compound & symmetry & method & remark & result \\
\hline
K$_{2}$Au$_{4}$AsPSe$_{8}$ & P222 & r²SCAN+D3(BJ) & doubtful: it includes the strain energy of another functional's geometry & ΔH$_{mix}$ relative to KAu$_{2}$PSe$_{4}$ (I222) and KAu$_{2}$AsSe$_{4}$ (I222) 0.263 meV/atom \\
Au$_{2}$Ag$_{3}$ & R-3m & DFT-LDA & - & lowest optical phonon frequency at Γ (imaginary shown as negative) 38.71 cm^-1 \\